DFT results

amorphous In-Ga-Zn oxide (In:Ga:Zn = 3:1:2), Zn atom (bonded to 5 O; to 4 O without the defect; 3.39 Å from the defect) at interstitial H (charge -1; as a hydroxyl; nearest metals Zn at 2.5 Å, Ga at 2.6 Å, Zn at 2.6 Å, Zn at 2.6 Å and In at 2.7 Å); r2SCAN (remark: not checked against measurements; a learned potential made the glass; it may ionize in a larger cell; metals trap two of the electrons, and in HSE06 such forms are almost never as stable as charge +1; includes a lasting rearrangement of the glass; without the cell's charged background, about 0.2 eV higher per unit of positive charge; with the core hole its sign may differ); initial-state contribution to the Zn 1s binding energy shift from the average over Zn atoms in the defect-free film 0.02 eV; initial-state zinc 1s core-electron binding energy minus that of the same atom without the defect -0.09 eV